Simulation summary

Al₆PAs₅ (space group Cm, monoclinic) was studied in r²SCAN+D3(BJ), where its theoretical band gap equals 1.78 eV.
Within DFT (r2SCAN), brookite TiO₂ is found to have a theoretical smallest direct gap of 2.737 eV. In the lab, it shows a band gap of 3.2 eV (brookite).